DFT results

Crystal  Space group  Case  Functional  Remark  A_iso(¹¹⁵In) [MHz]  ¹¹⁵In anisotropic HF coupling A_aniso (A∥ = A_iso + 2A_aniso) [MHz]
cubic In2O3  -  Zn incorporated on the In sublattice, charge 0, spin 1/2, on the In site with 6 O at a mean 2.19 Å, about C2 symmetry, nucleus: In with 6 O at 2.17 to 2.22 Å, 4.69 Å from the atom with the most spin, mean of 2 alike  DD-PBE0 on HSE06 geometries  a lower, rearranged state exists; the isotropic part lacks core polarization  -10.4  0.24
InGaZnO4  P2/m  W on In's site next to a vacancy of In, Ga and Zn ordered in rows, charge +2, spin 1, on the In site with 6 O at a mean 2.19 Å and the In site with 6 O at a mean 2.19 Å, about C2 symmetry, nucleus: In with 6 O at 2.11 to 2.22 Å, 2.22 Å from the atom with the most spin, mean of 2 alike  DD-PBE0 on HSE06 geometries  the isotropic part lacks core polarization  -40.5  -1.11